Simulation summary

Formula  Symmetry  Case  Theory  Result  measured
half-Heusler PrPtBi  -  -  r²SCAN  density 11.15 g/cm³; energy above competing phases -111 meV/atom; states at Fermi level 0.01 per eV per atom  -
CuGa3As2Te2  #115  -  HSE06+D3  formation energy -0.37 eV/atom  -
NH4CaCl3  Pmc21  -  the RPA on formation and cohesion (on r2SCAN's orbitals)  cohesive energy by the RPA 3.43 eV per atom; formation energy by the RPA -1.31 eV per atom  -
Fe4Al3Si  #123  spin-restricted  r²SCAN  volume 11.1 Å³/atom  -
β-CsBiS2  #14  -  HSE06  calculated band gap 2.34 eV  band gap 1.43 eV (β, CsSbS2 type)
RbScS2(10-14) surface  #166  -  r²SCAN  surface energy 0.33 J/m2  -
Fe3Pd13(001) surface  #123  -  r²SCAN  surface energy 1.68 J/m2  -
vuagnatite (CaAlSiO4(OH))  -  -  r²SCAN  shear modulus 93 GPa; Young's modulus 230 GPa  -